## wurtzite ZnO [P6₃mc, #186], chromium at the zinc position (Cr_Zn), charge state +2, 2 unpaired electrons, free-carrier scattering neglected, defect concentration 1 × 10²⁰ cm⁻³
HSE06 (partly with r2SCAN force constants) + T-matrix and Boltzmann transport results
remark: the same calculation in r2SCAN missed its lab check on dopants that give free carriers; the defect's scattering is probably a little low; leaves out scattering by the defect's spin or reorientation; the longest shear waves are probably too slow
mean phonon-defect scattering rate from the force-constant change alone (0.5 THz): 0.018 ns⁻¹
mean phonon-defect scattering rate from the force-constant change alone (1 THz): 0.23 ns⁻¹

## beta-Ga₂O₃ [C2/m, #12], molybdenum at the gallium position (Mo_Ga), Ga tetrahedral site, +1 charge state, 2 unpaired electrons, phonon–carrier scattering omitted, 1e20 defects cm⁻³
HSE06 (partly with r2SCAN force constants) + T-matrix and Boltzmann transport results
remark: the same calculation in r2SCAN missed its lab check on dopants that give free carriers; the defect's scattering is probably a little low; leaves out scattering by the defect's spin or reorientation
mean phonon-defect scattering rate from the force-constant change alone (1.5 THz): 26 ns⁻¹
mean phonon-defect scattering rate from the force-constant change alone (2 THz): 150 ns⁻¹
mean phonon-defect scattering rate from the force-constant change alone (3 THz): 81 ns⁻¹
mean phonon-defect scattering rate from the force-constant change alone (4 THz): 56 ns⁻¹
mean phonon-defect scattering rate from the force-constant change alone (6 THz): 45 ns⁻¹

## rhombohedral GaInZnO₄ [R3m, #160], iron at the indium position (Fe_In), ordered model, q = +1, spin moment 4 μB, without phonon-carrier scattering, n_def = 1×10²⁰ cm⁻³
HSE06 (partly with r2SCAN force constants) + T-matrix and Boltzmann transport results
remark: the same calculation in r2SCAN missed its lab check on dopants that give free carriers; the defect's scattering is probably a little low; leaves out scattering by the defect's spin or reorientation; the change in the bonds probably reaches beyond the atoms calculated; the real, disordered material conducts heat much less well
mean phonon-defect scattering rate from the force-constant change alone (0.5 THz): 0.020 ns⁻¹
mean phonon-defect scattering rate from the force-constant change alone (1 THz): 0.31 ns⁻¹
mean phonon-defect scattering rate from the force-constant change alone (1.5 THz): 1.7 ns⁻¹
mean phonon-defect scattering rate from the force-constant change alone (2 THz): 4.8 ns⁻¹
mean phonon-defect scattering rate from the force-constant change alone (3 THz): 53 ns⁻¹
mean phonon-defect scattering rate from the force-constant change alone (4 THz): 68 ns⁻¹